| crystal | case | functional | remark | result |
|---|---|---|---|---|
| amorphous SiO2 on amorphous InGaZnO4 (model 2) | mean line of the regular O atoms inside the amorphous SiO2 in a stack | PBEsol on HSE06 geometries | one small model of the interface | standard deviation over atoms of the initial-state O 1s shift 0.21 eV |
| W(110)/m-HfO$_2$(010)/W(110) stack with 5.6 extra O atoms per nm² | mean line of the regular O atoms 3 to 5.5 Å from the metal in the monoclinic HfO2(010) in a stack | PBEsol on r²SCAN geometries | one small model of the interface | standard deviation over atoms of the initial-state O 1s shift 0.31 eV |
| In-Ga-O in the amorphous phase (In:Ga at. ratio 1:2) | 108 O atoms, pristine, quenched model 1 | DFT-r2SCAN | not checked against measurements; a learned potential made the glass | standard deviation over atoms of the initial-state O 1s shift 0.38 eV; lowest initial-state O 1s binding-energy shift (relative to their mean) -1.12 eV; highest initial-state O 1s binding-energy shift (relative to their mean) 0.63 eV |
| non-crystalline Al$_2$O$_3$ layer over a non-crystalline InGaZnO$_4$ underlayer | mean line of the regular O atoms inside the amorphous Al2O3 in a stack | PBEsol on HSE06 geometries | one small model of the interface | standard deviation over atoms of the initial-state O 1s shift 0.42 eV |
| amorphous InGaZnO4 of low density (5.24 g/cm³) | 96 O atoms, defect-free, quenched sample 5 | DFT-r2SCAN | not checked against measurements; a learned potential made the glass | standard deviation over atoms of the initial-state O 1s shift 0.38 eV; lowest initial-state O 1s binding-energy shift (relative to their mean) -1.01 eV; highest initial-state O 1s binding-energy shift (relative to their mean) 1.01 eV |
| In-Zn-O in the amorphous phase (In:Zn at. ratio 1:2) | 84 O atoms, pristine, quenched model 2 | DFT-r2SCAN | not checked against measurements; a learned potential made the glass | standard deviation over atoms of the initial-state O 1s shift 0.32 eV; lowest initial-state O 1s binding-energy shift (relative to their mean) -1.01 eV; highest initial-state O 1s binding-energy shift (relative to their mean) 0.76 eV |
| polar-oriented Al$_{0.25}$Ga$_{0.75}$N with SiO$_2$ overlayers | mean line of the regular O atoms inside the amorphous SiO2 in a stack | PBEsol on HSE06 geometries | one small model of the interface | standard deviation over atoms of the initial-state O 1s shift 0.17 eV |
| SiO2 on Si(001) under 1.5% biaxial tension | mean line of the regular O atoms inside the amorphous SiO2 in a stack | PBEsol on HSE06 geometries | one small model of the interface | standard deviation over atoms of the initial-state O 1s shift 0.16 eV |
| non-crystalline Al$_2$O$_3$ layer over a non-crystalline InGa$_3$Zn$_2$O$_8$ underlayer | mean line of the regular O atoms inside the amorphous InGa3Zn2O8 in a stack | PBEsol on HSE06 geometries | one small model of the interface | standard deviation over atoms of the initial-state O 1s shift 0.39 eV |
| Hf$_{0.5}$Zr$_{0.5}$O$_2$/SiO$_2$ (IL)/Si(001) | mean line of the regular O atoms inside the amorphous Hf0.5Zr0.5O2 in a stack | PBEsol on HSE06 geometries | one small model of the interface | standard deviation over atoms of the initial-state O 1s shift 0.22 eV |
| o-HfO$_2$(100) on a-Al$_2$O$_3$ | mean line of the regular O atoms inside the orthorhombic HfO2 in a stack | PBEsol on HSE06 geometries | one small model of the interface | standard deviation over atoms of the initial-state O 1s shift 0.19 eV |
| amorphous Y2O3 on amorphous SiO2 | mean line of the regular O atoms inside the amorphous SiO2 in a stack | PBEsol on HSE06 geometries | one small model of the interface | standard deviation over atoms of the initial-state O 1s shift 0.18 eV |
| Al$_2$O$_3$ film on (0001)-oriented 4H-SiC | mean line of the regular O atoms inside the amorphous Al2O3 in a stack | PBEsol on HSE06 geometries | one small model of the interface | standard deviation over atoms of the initial-state O 1s shift 0.49 eV |
| Ge(001) with an overlayer of SiO$_2$ | mean line of the regular O atoms inside the amorphous SiO2 in a stack | PBEsol on HSE06 geometries | one small model of the interface | standard deviation over atoms of the initial-state O 1s shift 0.13 eV |
| monoclinic HfO$_2$(010) sandwiched between TiN(001) electrodes with an excess of 3.7 O atoms/nm² | mean line of the regular O atoms 3 to 5.5 Å from the metal in the monoclinic HfO2(010) in a stack | PBEsol on r²SCAN geometries | one small model of the interface | standard deviation over atoms of the initial-state O 1s shift 0.19 eV |
| non-crystalline La$_2$O$_3$ layer over a non-crystalline SiO$_2$ underlayer | mean line of the regular O atoms inside the amorphous SiO2 in a stack | PBEsol on HSE06 geometries | one small model of the interface | standard deviation over atoms of the initial-state O 1s shift 0.13 eV |